Computed values

We ran transition-state theory on HSE06-D3(BJ)//r2SCAN+rVV10 on the reaction O-H* + HfI4 → O-HfI3* + HI on OH-terminated amorphous Al2O3 (7.2 OH nm⁻²) (supercell area 1.11 nm², p_gas = 10 Pa) (remark: r2SCAN+rVV10 missed its lab check on sticking probabilities; a higher saddle may lie on the way; a lower path may exist; includes a surface proton's move; one patch of a glass that a learned potential made; other bonds change too; the slab has a lower form) and found that its lg(r_net / s⁻¹) per site, competing pathways excluded, T = 150 °C is -2.5, its lg(r_net / s⁻¹) per site, competing pathways excluded, T = 250 °C is 1.0, its lg(r_net / s⁻¹) per site, competing pathways excluded, T = 350 °C is 3.2 and its lg(r_net / s⁻¹) per site, competing pathways excluded, T = 450 °C is 3.8.